Simulation summary

HSE06 hybrid DFT run on Fe2TeI3 (No. 156) finished: heat of formation = -0.43 eV atom⁻¹
r²SCAN+rVV10 run on YBiHfO5 (P21/c), no spin finished: heat of formation = -3.11 eV atom⁻¹